Calculated properties

DFT-r2SCAN predicts that BaPtAuAl5 (space group Imm2) has a formation energy of -0.68 eV per atom.